Computed values

Calculations on the band of the antisymmetric N-H stretch of NH2 bonded to Si (one mode per cell) at the reacting site before the step N-HfCl3* + N2H4 → N-HfCl2(NHNH2)* + HCl (earlier: HfCl4 binds at N-H and loses Cl as HCl) on β-Si<sub>3</sub>N<sub>4</sub>(0001) (NH<sub>2</sub>: 6.0 nm⁻², NH: 6.0 nm⁻²) (1.5 nm² cell) with rev-vdW-DF2 (remark: not checked against measurements) yield an out-of-plane IR intensity per cell of 1.4 km/mol.
With GGA-PBEsol, we obtain for the band of the wag of CH2 bonded to C and Ru (the higher in wavenumber of 2 such; one mode per cell) at the reacting site after the step O-H* + Ru(EtCp)(dmpd) → O-Ru(dmpd)* + EtCpH (dmpd = 2,4-dimethylpentadienyl) on Q³ α-cristobalite SiO<sub>2</sub>(101) surface (4.9 SiOH nm⁻²) (1.6 nm² cell) (remark: not checked against measurements; the product may have lower forms) an out-of-plane IR intensity per cell of 0.0 km/mol.
Calculations on the band of the rock of CH3 bonded to C (mixed with the bend of CH bonded to two C and Hf; the higher in wavenumber of 2 such; 2 modes per cell) at the reacting site after the step Si-H* + Hf(MeCp)2Me(OMe) → Si-Hf(MeCp)2(OMe)* + CH4 on Si(100)-(2×1), with one H on each dimer atom (1.2 nm² cell) with GGA-PBEsol (remark: not checked against measurements; the product may have lower forms) yield an out-of-plane IR intensity per cell of 6.6 km/mol.
With rev-vdW-DF2, we obtain for the band of the up-and-down vibration of H bonded to three Ru (2 modes per cell) at the reacting site after the step H2 → H* + H* (H2 dissociates at a bond to H) on Ru(0001), with a quarter layer of O in hcp hollows (2×2) (1.0 nm² cell) (remark: not checked against measurements; the product may have lower forms) an out-of-plane IR intensity per cell of 0.2 km/mol.
Calculations on the band of the bend of OH bonded to two Zn (the 3rd highest in wavenumber of 3 such; one mode per cell) at the reacting site before the step O-MoO2Cl* + H2O → O-MoO2(OH)* + HCl (earlier: MoO2Cl2 binds at O-H and loses Cl as HCl) on InGaZnO<sub>4</sub> (amorphous, surface OH: 6.9 nm⁻²) (1.2 nm² cell) with rev-vdW-DF2 (remark: not checked against measurements; one small patch, and a learned potential made the glass) yield an out-of-plane IR intensity per cell of 18 km/mol.
With rev-vdW-DF2, we obtain for the band of the Hf-Cl stretch of Cl bonded to Hf (mixed with the antisymmetric Hf-O stretch of OH bonded to two Hf; the higher in wavenumber of 2 such; one mode per cell) at the reacting site after the step O-HfCl3* + H2O → O-HfCl2(OH)* + HCl (earlier: HfCl4 binds at O-H and loses Cl as HCl) on amorphous HfO2 with 6.7 OH per nm² (1.2 nm² cell) (remark: not checked against measurements; one small patch, and a learned potential made the glass; the product may have lower forms; less sure, as it couples to atoms that were held) an out-of-plane IR intensity per cell of 27 km/mol.
With r²SCAN+rVV10, we obtain for the band of the Si-H stretch of SiH bonded to Ge (mixed with the Ge-H stretch of GeH bonded to three Ge; one mode per cell) at the reacting site after the step SiH3* → SiH* + H2(g) (at two bonded surface atoms (Ge-SiH3 and Ge-H)) on otherwise hydrogen-covered germanium (110) face (1.4 nm² cell) (remark: not checked against measurements; the product may have lower forms) an out-of-plane IR intensity per cell of 0.2 km/mol.
With r²SCAN+rVV10, we obtain for the band of the scissor of CH2 bonded to C and Zn (one mode per cell) at the reacting site after the step O-SiMe3* + ZnEt2 → O-ZnEt* + SiMe3Et (earlier: SiMe3(NMe2) binds at O-H and loses NMe2 as HNMe2) on hydroxylated α-Al2O3(0001), with 15.3 bridging OH per nm² (1.4 nm² cell) (remark: not checked against measurements; the product may have lower forms) an out-of-plane IR intensity per cell of 2.5 km/mol.
With r²SCAN+rVV10, we obtain for the band of the in-plane vibration of H bonded to three Ir (the higher in wavenumber of 2 such; one mode per cell) at the reacting site before the step OMe* + H* → MeOH (earlier: MeOH dissociates at a bond to H) on bare Ir(111) (1.0 nm² cell) (remark: not checked against measurements) an out-of-plane IR intensity per cell of 0.0 km/mol.
Calculations on the band of the Mo-O stretch of O bonded to Cu and Mo (one mode per cell) at the reacting site after the step MoO2Cl2 → MoO2Cl* + Cl* on uncovered (110) face of copper (1.1 nm² cell) with rev-vdW-DF2 (remark: not checked against measurements; the product may have lower forms) yield an out-of-plane IR intensity per cell of 10 km/mol.